MoOCl4(ads) → MoOCl3(ads) + Cl(ads) on Mo(321) at a B precoverage of 16.2 nm⁻², 1.11 nm² surface supercell; harmonic transition-state theory on RPBE//rev-vdW-DF2 (remark: it may split as it lands; the search may have missed a lower arrangement of the layer; may be too fast, as any rise to the separated fragments isn't counted); log10 of the forward rate constant in s⁻¹ (200 °C) 12.8; log10 of the forward rate constant in s⁻¹ (300 °C) 12.7; log10 of the forward rate constant in s⁻¹ (400 °C) 12.7